First-principles data

Within r2SCAN meta-GGA, amorphous Hf0.7Ta0.3O2.15 on monolayer MoSe2 (remark: a learned potential made the glass; this method failed its lab check) is found to have a density ρ of the insulating film of 8.324 g/cm3 and an insulator ε$_{∞}$ of 4.123.
Y$_{0.6}$Al$_{0.4}$O$_{1.5}$ on Si was studied in r2SCAN meta-GGA (remark: a learned potential made the glass; this method failed its lab check), where its density ρ of the insulating film equals 4.285 g/cm3 and its insulator ε$_{∞}$ equals 3.353.